Calculated properties

According to AM05, a neutral Sc-on-In antisite in Sc2InN3 in Immm, orthorhombic (calculated in a cell of 30 atoms) has a computed widest gap near the Fermi level of 0.940 eV and a computed gap between filled and empty levels of 0.940 eV. According to GGA-PBE, Mg2SnGeO6 in R3, rhombohedral has a computed widest gap near the Fermi level of 2.963 eV and a computed gap between filled and empty levels of 2.963 eV.